{"formula": "SiO₂/Si₃N₄", "case": "interstitial O (charge -2; 3.2 Å into the amorphous Si3N4 from the interface; nearest its centre are O at 0.0 Å, Si at 1.6 Å and Si at 1.7 Å) in a stack", "xc": "PBEsol on HSE06 geometries", "remark": "atoms' shifts narrowly missed their lab check; one small model of the interface; not converged with the cell's size", "initial-state ΔBE(N 1s) due to the defect (single atom, higher ΔBE of 2 site types 2.7 Å from defect center) [eV]": -1.14, "defect-induced initial-state ΔE_B(N 1s) for one atom at a distance of 2.8 Å from the defect center [eV]": -1.07, "defect-induced initial-state ΔE_B(Si 2p) for one atom at a distance of 2.8 Å from the defect center [eV]": -1.59, "defect-induced initial-state ΔE_B(O 1s) for one atom at a distance of 3.0 Å from the defect center [eV]": -0.89, "defect-induced Si 2p BE shift without final-state effects (one atom 3.0 Å from the defect center, lower signed value of the 2 site types there) [eV]": -0.88, "initial-state ΔBE(Si 2p) due to the defect (single atom, higher ΔBE of 2 site types 3.0 Å from defect center) [eV]": -0.82}